rhombohedral Pd₂Co₃Ni₂ (R3m, No. 160), -3% biaxial strain in the (11-20) plane by MACE-MPA-0 (machine-learned potential) => energy relative to the unstrained cell 26.09 meV/atom, mean in-plane stress, positive in tension -11.44 GPa
CuAl2-type dimolybdenum boride, -1.5% biaxial strain in the (100) plane by GGA-PBEsol => energy relative to the unstrained cell 9.563 meV/atom, mean in-plane stress, positive in tension -8.560 GPa
monoclinic In₃Ga₄AlAs₈ (Pm, No. 6), -1% biaxial strain in the (010) plane by OFR2 => energy relative to the unstrained cell 2.272 meV/atom, mean in-plane stress, positive in tension -1.343 GPa
CaPt2GaPb (P4/nmm), -0.8% biaxial strain in the (001) plane by GGA-PBEsol (remark: doubtful) => energy relative to the unstrained cell 0.710 meV/atom
USb2 (P4/nmm), +0.5% uniaxial strain along [100] by SevenNet-0 (machine-learned potential) => energy relative to the unstrained cell 0.047 meV/atom, uniaxial stress, positive in tension 0.124 GPa
trigonal GeSb₄Se₇ (P3̄m1, No. 164), +1.5% uniaxial strain along [1-100], other dimensions held by r²SCAN+rVV10 => energy relative to the unstrained cell 1.693 meV/atom, uniaxial stress, positive in tension 1.401 GPa
tetragonal Hf₃FeRh₂ (P4/mmm, No. 123), +1.2% biaxial strain in the (001) plane by GGA-PBEsol (remark: doubtful) => energy relative to the unstrained cell 0.379 meV/atom
hexagonal K₂ScInO₄ (P6̄m2, No. 187), +2% biaxial strain in the (0001) plane, other dimensions held by PET-OMat-S (machine-learned potential) => energy relative to the unstrained cell 8.767 meV/atom, mean in-plane stress, positive in tension 4.625 GPa
BeO (P42/mnm), -1% uniaxial strain along [100] by Tersoff (force field) => energy relative to the unstrained cell 0.924 meV/atom, uniaxial stress, positive in tension -3.776 GPa
scheelite calcium tungstate, +3% uniaxial strain along [001] by MACE-MPA-0 (machine-learned potential) => energy relative to the unstrained cell 3.321 meV/atom, uniaxial stress, positive in tension 2.632 GPa
CdHgSSe (Ima2), +3% biaxial strain in the (001) plane by PET-OMAD-S (machine-learned potential) => energy relative to the unstrained cell 5.445 meV/atom, mean in-plane stress, positive in tension 1.105 GPa
hexagonal NaBeAs (P6₃/mmc, No. 194), +2% biaxial strain in the (10-10) plane by DFT-LDA => energy relative to the unstrained cell 5.014 meV/atom, mean in-plane stress, positive in tension 2.186 GPa
ScP (P-6m2), +1.5% uniaxial strain along [11-20] by CHGNet 0.3.0 (machine-learned potential) => energy relative to the unstrained cell 1.233 meV/atom, uniaxial stress, positive in tension 1.310 GPa
tetragonal TiWRu₃Co₃ (P4̄m2, No. 115), -1% biaxial strain in the (100) plane by MACE-MPA-0 (machine-learned potential) => energy relative to the unstrained cell 2.675 meV/atom, mean in-plane stress, positive in tension -3.360 GPa
monoclinic Cs₂UO₂Cl₄ (cesium uranyl chloride) (C2/m, No. 12), +4.5% biaxial strain in the (010) plane by PET-OMat-S+D3(BJ) (machine-learned potential) => energy relative to the unstrained cell 8.963 meV/atom, mean in-plane stress, positive in tension 1.021 GPa
cubic AuGeSb (F4̄3m, No. 216), +3% uniaxial strain along [110] by MACE-MPA-0 (machine-learned potential) => energy relative to the unstrained cell 0.825 meV/atom, uniaxial stress, positive in tension 0.330 GPa
monoclinic Mo₄W₅ (C2/m, No. 12), -3% biaxial strain in the (001) plane, other dimensions held by PET-MAD-S 1.6 (machine-learned potential) => energy relative to the unstrained cell 47.25 meV/atom, mean in-plane stress, positive in tension -16.67 GPa
B2 AgCd, +2.25% biaxial strain in the (001) plane by WC (remark: doubtful) => energy relative to the unstrained cell 0.660 meV/atom
orthorhombic Ni₄V₂Ge₅ (Ibam, No. 72), -1% uniaxial strain along [100] by PET-MAD-S 1.6 (machine-learned potential) => energy relative to the unstrained cell 0.816 meV/atom, uniaxial stress, positive in tension -1.851 GPa
tetragonal WV₄ (I4/m, No. 87), +2% biaxial strain in the (001) plane, other dimensions held by PET-OMAD-S (machine-learned potential) => energy relative to the unstrained cell 13.04 meV/atom, mean in-plane stress, positive in tension 7.449 GPa
hexagonal Sc₃O (P6₃22, No. 182), +1.5% biaxial strain in the (0001) plane, other dimensions held by PET-OMAD-S (machine-learned potential) => energy relative to the unstrained cell 4.703 meV/atom, mean in-plane stress, positive in tension 2.863 GPa
rhombohedral InGaSSe (R3m, No. 160), +0.8% biaxial strain in the (0001) plane by DFT-LDA => energy relative to the unstrained cell 1.037 meV/atom, mean in-plane stress, positive in tension 0.835 GPa
3R-LaCuO₂, +1.6% biaxial strain in the (10-10) plane by GGA-PBEsol => energy relative to the unstrained cell 5.102 meV/atom, mean in-plane stress, positive in tension 2.979 GPa
TiAgGa (P63/mmc), +1.5% biaxial strain in the (0001) plane by GGA-PBEsol (remark: doubtful) => energy relative to the unstrained cell 5.484 meV/atom
SnB2VO6 (R-3), -2.4% uniaxial strain along [0001], other dimensions held by SevenNet-l3i5 (machine-learned potential) => energy relative to the unstrained cell 1.767 meV/atom, uniaxial stress, positive in tension -2.132 GPa
trigonal K₃BiAs₆Se₁₂ (P3̄, No. 147), +2% uniaxial strain along [1-100] by GGA-PBEsol => energy relative to the unstrained cell 1.013 meV/atom, uniaxial stress, positive in tension 0.669 GPa
monoclinic SnGe₄Se₅ (C2/m, No. 12), -1% uniaxial strain along [100] by r2SCAN meta-GGA => energy relative to the unstrained cell 0.619 meV/atom, uniaxial stress, positive in tension -0.748 GPa
orthorhombic Lu₂NiIrAl₄ (Amm2, No. 38), +3% biaxial strain in the (010) plane, other dimensions held by MACE-MPA-0 (machine-learned potential) => energy relative to the unstrained cell 19.90 meV/atom, mean in-plane stress, positive in tension 5.643 GPa
tetragonal K₅AgO₂Se (P4/mmm, No. 123), -1% uniaxial strain along [001] by PET-OMat-S+D3(BJ) (machine-learned potential) => energy relative to the unstrained cell 0.524 meV/atom, uniaxial stress, positive in tension -0.592 GPa
CuAu-type copper indium sulfide, -0.8% biaxial strain in the (001) plane by r²SCAN+D3(BJ) => energy relative to the unstrained cell 0.784 meV/atom, mean in-plane stress, positive in tension -0.642 GPa
monoclinic Rb₂Ag₂HfTe₄ (C2/m, No. 12), -1% biaxial strain in the (001) plane by SOGGA => energy relative to the unstrained cell 1.205 meV/atom, mean in-plane stress, positive in tension -0.620 GPa
tetragonal Sc₄Hf₂TlIn (P4/mmm, No. 123), +0.75% biaxial strain in the (001) plane by PET-OMAD-S (machine-learned potential) => energy relative to the unstrained cell 0.377 meV/atom, mean in-plane stress, positive in tension 0.365 GPa